DFT results

r²SCAN gives Tl$_{2}$TiF$_{6}$(01$\bar{1}$1) (space group P$\bar{3}$m1) (2 F termination above F) an outward shift δz of outer F atoms with respect to mid-slab of -0.05 Å.
r2SCAN with HSE06 band edges gives an O-site vacancy in Sr$_{2}$PO$_{3}$N (space group Pnma) (site 8d at 0.23 0.53 0.33) (remark: further charges may be stable) a FWHM at 300 K of the luminescence from electron capture by a centre of charge +1 of 0.79 eV.
r2SCAN with HSE06 band edges gives P at the Cr position in RbBiCr$_{4}$O$_{14}$ (space group P2$_{1}$/c) (site 4e at 0.23 0.05 0.63, in equilibrium with the phases into which the crystal would decompose) a formation energy at the VBM for charge state +2 of -0.35 eV, a formation energy at the VBM for charge state 0 of 1.46 eV and a formation energy at the VBM for charge state -1 of 2.77 eV.
r²SCAN predicts that a self-trapped electron in LaZn$_{3}$As$_{3}$ (space group Pnma) (remark: no self-trapped carrier was found) has a trapping energy of 0.00 eV.
r²SCAN predicts that Y$_{6}$PtSe$_{5}$(131) (space group C2/m) (Y$_{6}$PtSe$_{5}$ termination above Y$_{6}$PtSe$_{5}$) has a vacuum work function of 2.88 eV.
r²SCAN gives Hf$_{2}$AlGe$_{3}$(100) (space group Amm2) (HfAlGe termination above HfGe$_{2}$ and, on the other side, HfGe$_{2}$ termination above HfAlGe) a mean E$_{surf}$ of 1.53 J/m^2 and an average isotropic surface stress (positive = tensile) of 1.7 N/m.
HSE06 predicts that half-Heusler LiAlSi(311) (a half layer of Si termination above Li, from the bulk band edges) has an ionization potential of 3.94 eV.
r2SCAN+U gives a random alloy of Gd$_{0.125}$Y$_{0.875}$VO$_{3}$ (space group Pnma) a ΔE$_{f}$ of -3.28 eV atom⁻¹.
r2SCAN+U gives cubic rubidium nickel fluoride(100) (space group Pm$\bar{3}$m) (NiF$_{2}$ termination above RbF, from the bulk band edges) an ionization potential of 7.79 eV.
HSE06 gives F at the S position in MgZnSeS (space group P3m1) a transition level ε(-1/+1) measured from the VBM of 2.63 eV and a transition level ε(-1/+1) measured down from the CBM of 0.23 eV.
HSE06 predicts that a Te-site vacancy in BaAl$_{2}$Te$_{4}$ (space group P4/nbm) (remark: further charges may be stable) has a transition level ε(0/+2) measured from the VBM of 0.92 eV and a transition level ε(0/+2) measured down from the CBM of 1.34 eV.
HSE06 gives C on O's site next to interstitial Li in monoclinic HfO2 (space group P21/c) (remark: the host may rearrange around C_O–Li_i(+7); C_O–Li_i(+7) may not be converged) a total magnetic moment in charge state +7 of 0 μB.